Computed values

Calculations on the etch step (*Si)2(*SiCl)CCl + Cl2(g) → (*Si)2CCl2 + *SiCl2 (Cl2 breaking the C-Si dimer bond; C in place of the reacting Si atom) on dimerized Si(100)-(2×1) with one terminal Si-Cl bond per dimer atom (1.18 nm² supercell) with r2SCAN+rVV10 yield an interatomic distance between the newly bonded C and Cl atoms in the product of 1.80 Å and an interatomic distance between the newly bonded Si and Cl atoms in the product of 2.09 Å.